Simulation summary

## SnPBr (space group No. 156), at 2 GPa
r²SCAN+rVV10 results
volume change: -6.107 %

## TiCoCu2 (space group No. 99), at 3 GPa
DFT-PBEsol results
volume change: -1.644 %

## HoOs2Sn2 (space group No. 139), at 1 GPa
DFT-PBEsol results
volume change: -0.826 %

## chalcopyrite CuGaSe2 (space group No. 122), at 4 GPa
DFT-PBEsol results
volume change: -4.878 %